Simulation summary

| crystal | case | functional | remark | result |
|---|---|---|---|---|
| a 6-atom Mg cluster on hydroxylated α-Al2O3(0001), with 15.3 bridging OH per nm² | lowest form found, unreacted with the surface | r2SCAN+rVV10 | this method missed its lab check | binding energy per atom against isolated adatoms (positive if bound) 0.35 eV; energy to detach one atom as an isolated adatom 0.02 eV; energy per atom relative to the bulk metal 0.95 eV; binding energy per atom against free atoms (positive if bound) 0.87 eV; energy to split into adsorbed clusters of 4 and 2 atoms 0.57 eV; energy to split into adsorbed clusters of 3 and 3 atoms 0.45 eV |
| inward hopping of N at the Al termination of NiAl(100) | 10.6 at./nm² of adsorbed N (7 per simulation cell), weakest-bound atom migrating from the shallower (≤ 2.15 Å) to the deeper (2.15–4.3 Å) subsurface region, most stable site in each, others as surface spectators | rev-vdW-DF2 | not checked against measurements; metastable, as a structure with another adatom moved lies lower; not the effective barrier, as the route passes a lower minimum that would trap the atom | energy of the saddle point relative to the starting site (without zero-point energy) 3.33 eV |
| polar orthorhombic (Pca21) Hf0.25Zr0.75O2 with Y on 6.25% of the cation sites and compensating vacancies on 1.56% of the O sites | stress-free, one quasi-random Zr23Hf7Y2O63 cell, uniform polarization reversal with the polar and spacer layers swapping roles | DFT-PBEsol | the same calculation in r2SCAN+rVV10 missed its lab check; real films switch at far lower fields | intrinsic coercive field from the path's steepest slope (forward) 8.8 MV/cm; intrinsic coercive field from the path's steepest slope (backward) 6.9 MV/cm |
| amorphous ternary oxide containing indium and zinc in a mole ratio of 2 to 1 | O atom (bonded to 1 In and 3 Zn at 2.01 to 2.11 Å), pristine, quenched model 6 | DFT-r2SCAN | such values missed their lab check; a learned potential made the glass | quadrupole coupling C_Q of ¹⁷O -3.06 MHz; field-gradient asymmetry η 0.31 |
| aqueous-phase oxidation of the Si-Si bond of Si(OH)₃-Si(SiH₃)₂GeH₃ (SiGe cluster model) by PAA | 3 extra explicit H2O, [etchant] = 1 M, multistep oxidation pathway | r2SCAN-D4/SMD//B3LYP-D4 | this method missed its lab check | Gibbs energy of the reactant complex relative to the separated reactants (25 °C) 7.8 kJ/mol; Gibbs energy of the first transition state relative to the separated reactants (Si-O forms and H transfer, 25 °C) 57.3 kJ/mol; Gibbs energy of the first intermediate relative to the separated reactants (adduct, 25 °C) 45.3 kJ/mol; Gibbs energy of the second intermediate relative to the separated reactants (adduct, 25 °C) 33.1 kJ/mol; Gibbs energy of the third transition state relative to the separated reactants (Si-O forms, Si-Si breaks, O-O breaks and H transfer, 25 °C) 26.4 kJ/mol; Gibbs energy of the product complex relative to the separated reactants (25 °C) -494.9 kJ/mol |
| amorphous ternary oxide containing gallium and zinc in a mole ratio of 1 to 2 | Zn atom (bonded to 4 O; 2.87 Å from the defect) at interstitial H (charge +1; as a hydroxyl; nearest metals Zn at 2.4 Å, Zn at 2.4 Å, Zn at 2.4 Å, Ga at 2.6 Å and Zn at 2.8 Å) | HSE06 on r2SCAN geometries | such values missed their lab check; a learned potential made the glass; includes a lasting rearrangement of the glass | quadrupole coupling C_Q of ⁶⁷Zn 27.2 MHz |
| c-diindium trioxide | Al substituting for In adjacent to W substituting for In (Al_In–W_In), charge +3, on the In site with 6 O at 2.13 to 2.23 Å, atom: Al with 5 O at 1.82 to 2.00 Å, part of the defect | PBEsol ΔSCF on r2SCAN geometries | such values missed their lab check, which had only other elements | core-level Al 2p binding-energy shift (relative to Al on In's site at charge 0) 0.95 eV |
| Y- and Nb-codoped o-HfO₂ (Pca2₁), Y at 6.25% and Nb at 6.25% of the cation sublattice | (001) film, -2% biaxial strain, one Hf₂₈Y₂Nb₂O₆₄ SQS, lowest-barrier unconstrained switching path found, 32 f.u. | HSE06 on r2SCAN+rVV10 geometries | - | calculated band gap (at the transition state) 4.70 eV |